We ran r2SCAN meta-GGA on ordered Sr0.5Ca0.5P (space group No. 189) and found that its heat of formation is -1.27 eV/atom.
When Ti2NbPd (space group No. 123) is calculated with r²SCAN+rVV10, the heat of formation is -0.32 eV/atom.
When Li8SiO6 (space group No. 185) is calculated with r²SCAN+rVV10, the heat of formation is -2.35 eV/atom.
We ran r2SCAN meta-GGA on Ca2MnO4 (space group No. 139) and found that its heat of formation is -2.80 eV/atom.
We ran DFT (PBEsol) on Co2ZnSi (space group No. 123) and found that its heat of formation is -0.44 eV/atom.
When LiNiAsO4 (space group No. 74) is calculated with r²SCAN+U, the heat of formation is -1.70 eV/atom.
When ZnMnO3 (space group R-3) is calculated with r2SCAN meta-GGA, the heat of formation is -1.89 eV/atom.
When La5V2O12 (space group No. 5) is calculated with r²SCAN+U, the heat of formation is -3.42 eV/atom.
When BaRuB (space group No. 129) is calculated with DFT-LDA, the heat of formation is -0.21 eV/atom.
When Mg5In3 (space group No. 65) is calculated with optB86b-vdW, the heat of formation is -0.10 eV/atom.
We ran r2SCAN meta-GGA on LiCa3Sb (space group No. 63) and found that its heat of formation is -0.52 eV/atom.
We ran r²SCAN+U on Ba6Y2Fe4O15 (space group No. 13) and found that its heat of formation is -2.77 eV/atom.
When Li4Ni3Fe(PO4)4 (space group No. 6) is calculated with r²SCAN+U, the heat of formation is -2.29 eV/atom.
When Zr5SiSb3 (space group P63/mcm) is calculated with r2SCAN meta-GGA, the heat of formation is -0.89 eV/atom.
When CsSbS2 (space group No. 14) is calculated with r²SCAN+rVV10, the heat of formation is -0.89 eV/atom.
When BaZn(BO3)F (space group No. 174) is calculated with r²SCAN+rVV10, the heat of formation is -2.85 eV/atom.
When Ca2AsTe (space group No. 12) is calculated with r2SCAN meta-GGA, the heat of formation is -1.44 eV/atom.
When MnCoAl2 (space group Fm-3m) (no spin) is calculated with r2SCAN meta-GGA, the heat of formation is -0.15 eV/atom.
We ran r2SCAN meta-GGA on Mo3Si4 (space group No. 220) and found that its heat of formation is 0.08 eV/atom.
We ran r²SCAN+rVV10 on CuSbS3 (space group No. 148) and found that its heat of formation is -0.25 eV/atom.
When NdGaO3 (space group P63cm) is calculated with r2SCAN meta-GGA, the heat of formation is -2.82 eV/atom.
We ran HSE06 hybrid DFT on Ba2YInTe5 (space group No. 36) and found that its heat of formation is -1.53 eV/atom.
We ran r2SCAN meta-GGA on Ba4LaO5 (space group I4/m) and found that its heat of formation is -2.84 eV/atom.
When Hf6C5N (space group No. 12) is calculated with r2SCAN meta-GGA, the heat of formation is -1.27 eV/atom.